formula & system & method & remark & result \\
\hline
Cl_Ni at the (111) twin boundary of MnP-type NiSi & 1 solute atom per 1.14 nm² & RPBE & not checked against measurements; the cut leaves faces that lie above the crystal's plain ones & Rice-Wang change in the work of separation per solute atom (negative if embrittling) (solute at its most stable site on either fracture surface) -4.84 eV \\
Si impurity at the Sigma 11 (113) symmetric tilt boundary about [1-10] in fcc Al & 1 solute atom per 0.93 nm² & RPBE & only its sign in r2SCAN was checked against measurements & Rice-Wang change in the work of separation per solute atom (negative if embrittling) (solute at its most stable site on either fracture surface) -0.22 eV \\
fcc Cu symmetric tilt Σ5 (210)/[001] GB with Ge solute & 1 solute atom per 0.86 nm² & DFT-PBEsol & only its sign in r2SCAN was checked against measurements & Rice-Wang change in the work of separation per solute atom (negative if embrittling) (solute left where the cleavage finds it) -0.47 eV \\
P at the Rh(111)/TiN(111) coincidence interface with Ti-terminated TiN & solute coverage 1 atom per 1.00 nm², 16:13 coincidence cell, 13.9° rotation, TiN strained -0.4% and -0.4% & DFT-r2SCAN & this method missed its lab check; an idealized interface, with no sites tried inside the TiN; the conductor would break within itself first & Rice-Wang change in the work of separation per solute atom (negative if embrittling) (solute on the TiN fracture surface) -1.19 eV; change in the work of separation per area (solute on the TiN fracture surface) -0.19 J/m² \\
Ta at the coincidence interface of Cu(111) with Ta-terminated WC-type TaN(0001) & solute coverage 1 atom per 0.66 nm², 4:3 coincidence cell, 30° rotation, TaN strained -0.6% and -0.6% & RPBE & the same calculation in r2SCAN missed its lab check; an idealized interface, with no sites tried inside the TaN; the conductor would break within itself first & Rice-Wang change in the work of separation per solute atom (negative if embrittling) (solute on the Cu fracture surface) 0.66 eV \\
Co impurity at the (10-13) symmetric tilt boundary with [1-210] tilt axis in hexagonal close-packed Ru & 1 solute atom per 0.67 nm² & DFT-PBEsol & only its sign in r2SCAN was checked against measurements & Rice-Wang change in the work of separation per solute atom (negative if embrittling) (solute at its most stable site on either fracture surface) -0.19 eV \\
molybdenum atom in place of scandium at the Σ5 [001](310) symmetric tilt grain boundary in L12 Al₃Sc & 1 solute atom per 1.06 nm² & DFT-r2SCAN & not checked against measurements & Rice-Wang change in the work of separation per solute atom (negative if embrittling) (solute at its most stable site on either fracture surface) 0.12 eV; change in the work of separation per area (solute at its most stable site on either fracture surface) 0.02 J/m²; free-surface segregation energy from a substitutional site in bulk Al3Sc (negative if bound) (solute at its most stable site on either fracture surface) -0.61 eV \\
interstitially dissolved N at the [1-10] symmetric tilt Σ3 (112) grain boundary in CsCl-type NiAl & 1 solute atom per 0.80 nm² & DFT-PBEsol & not checked against measurements & Rice-Wang change in the work of separation per solute atom (negative if embrittling) (solute at its most stable site on either fracture surface) -1.02 eV \\